DFT results

[SCAN] tetragonal At2Cl2Cs2Sn (space group I4/mmm), under 2 GPa: cell volume per atom = 39.4 Å^3/atom
[r2SCAN+rVV10] rhombohedral Cl6NiRa (space group R-3m): cell volume per atom = 24.3 Å^3/atom
[rSCAN] orthorhombic AlCo5IrMo (space group Amm2), (100) in-plane biaxial strain of -0.5%: calculated energy band gap = 0.00 eV
[DFT (r2SCAN)] monoclinic ordered Ag2Si0.5Ge0.5S3 (space group Cm), under 2 GPa: CBM effective mass = 0.25 m_e
[HSE06+D3(BJ)] rhombohedral Hf2S6V (space group R-3), (0001) in-plane biaxial strain of +1.5%: net spin moment = 0.11 Bohr magnetons per atom
[hybrid DFT (HSE06)] tetragonal Cd5Sc4Ti (space group P4/mmm): net spin moment = 0.14 Bohr magnetons per atom
[DFT (r2SCAN)] orthorhombic AlIn3Mo2Sc (space group Cmmm), Cmmm-type order, 50% pairs of dissimilar atoms: density of electronic states g(E) within roughly 0.4 eV on either side of the Fermi level = 0.531 states/eV per atom, total energy with respect to the Fmm2-ordered phase = -0.259 meV per atom
[v2-sregTM] tetragonal AuBaPbZn2 (space group I4mm), lattice fixed to that of BaAuZn2Ge: density of electronic states g(E) within roughly 0.2 eV on either side of the Fermi level = 0.374 states/eV per atom
[PET-OMAD-S (machine-learned potential)] tetragonal V5W3 (space group P4/mmm): cell volume per atom = 13.9 Å^3/atom
[mTASK] triclinic C6H10Cl4N4Pt (space group P-1): calculated energy band gap = 3.06 eV
[DFT (r2SCAN)] YCrNi4 (space group F-43m): net spin moment = 0.96 Bohr magnetons per atom
[DFT-PBEsol] tetragonal ordered SnS0.2Se0.6Te0.2 (space group I4mm), ε_[001] = +2%, uniaxial: cell volume per atom = 27.4 Å^3/atom